Simulation summary

transition-state theory on HSE06-D3(BJ)//r2SCAN+rVV10 gives bis(diethylamino)silane adsorbed on a full inhibitor layer of (dimethylamino)trimethylsilane (bound by SiMe3(NMe2) + H* → SiC3H9* + C2H7N; 0.7 per nm²) on methylated a-SiO2 slab modeling SiOCH, bearing 2.8 Si-CH3 groups and 1.4 OH groups per nm² (1.45 nm² cell, gas at 10 Pa) (remark: not checked against measurements; one patch of a glass that a learned potential made; the slab may have a lower form; with estimated vibrations) a log10(equilibrium coverage) of the molecularly adsorbed species at 250 °C, as a fraction of sites and with reactions neglected of -7.3. transition-state theory on HSE06-D3(BJ)//r2SCAN+rVV10 gives H2 adsorbed on amorphous Si3N4 with 4.3 NH2 and 4.3 NH per nm², carrying the product of RuO4 → RuO4* (with new covalent bonds) (1.16 nm² cell, gas at 10 Pa) (remark: not checked against measurements; one patch of a glass that a learned potential made; the precursor's own reaction is doubtful; the slab has a lower form) a log10(equilibrium coverage) of the molecularly adsorbed species at 250 °C, as a fraction of sites and with reactions neglected of -7.6. transition-state theory on optB88-vdW//r2SCAN+rVV10 predicts that tetrakis(dimethylamido)hafnium adsorbed on a full inhibitor layer of methanesulfonic acid (bound by MeSO3H → CH3SO3* + ½ H2; 5.7 per nm²) on clean ruthenium (0001) surface (1.57 nm² cell, gas at 10 Pa) (remark: not checked against measurements; with estimated vibrations) has a log10(equilibrium coverage) of the molecularly adsorbed species at 250 °C, as a fraction of sites and with reactions neglected of -7.8. transition-state theory on rev-vdW-DF2//r2SCAN+rVV10 predicts that bis(ethylbenzene)molybdenum adsorbed on a full inhibitor layer of butanal (bound by butanal → C4H7O* + ½ H2; 4.0 per nm²), less one molecule per cell, on clean tungsten (110) surface (1.48 nm² cell, gas at 10 Pa) (remark: not checked against measurements; with estimated vibrations) has a log10(equilibrium coverage) of the molecularly adsorbed species at 250 °C, as a fraction of sites and with reactions neglected of -7.0. transition-state theory on optB88-vdW//r2SCAN+rVV10 gives tetrakis(dimethylamido)hafnium adsorbed on a full inhibitor layer of hexamethyldisilazane (bound by SiMe3(NHSiMe3) + H* → SiC3H9* + SiC3H11N; 2.5 per nm²) on a-HfO2 with a surface OH coverage of 6.7 per nm² (1.19 nm² cell, gas at 10 Pa) (remark: not checked against measurements; one patch of a glass that a learned potential made; with estimated vibrations) a log10(equilibrium coverage) of the molecularly adsorbed species at 250 °C, as a fraction of sites and with reactions neglected of -5.7. transition-state theory on r2SCAN+rVV10 predicts that Hf(NO3)4 adsorbed on a full inhibitor layer of aniline (bound by aniline → C6H6N* + ½ H2; 5.4 per nm²), less one molecule per cell, on clean copper (111) surface (1.48 nm² cell, gas at 10 Pa) (remark: not checked against measurements; with estimated vibrations) has a log10(equilibrium coverage) of the molecularly adsorbed species at 250 °C, as a fraction of sites and with reactions neglected of -10.3. transition-state theory on HSE06-D3(BJ)//r2SCAN+rVV10 predicts that dicarbonyl(methylcyclopentadienyl)(nitrosyl)molybdenum adsorbed on a full inhibitor layer of acetylacetone (enol) (bound by Hacac + OH* → C5H7O2* + H2O; 3.6 per nm²), less one molecule per cell, on amorphous Al2O3 with 7.2 OH per nm² (1.11 nm² cell, gas at 10 Pa) (remark: not checked against measurements; one patch of a glass that a learned potential made; the slab has a lower form; with estimated vibrations) has a log10(equilibrium coverage) of the molecularly adsorbed species at 250 °C, as a fraction of sites and with reactions neglected of -8.3. transition-state theory on rev-vdW-DF2//r2SCAN+rVV10 predicts that H2 adsorbed on a full inhibitor layer of methoxytrimethylsilane (bound by SiMe3(OMe) → SiC4H11O* + ½ H2; 2.6 per nm²) on bare Mo(110) (1.54 nm² cell, gas at 10 Pa) (remark: r2SCAN+rVV10 missed its lab check on layers' densities and losses; the adsorbed molecule has a nearly broken bond) has a log10(equilibrium coverage) of the molecularly adsorbed species at 250 °C, as a fraction of sites and with reactions neglected of -6.0.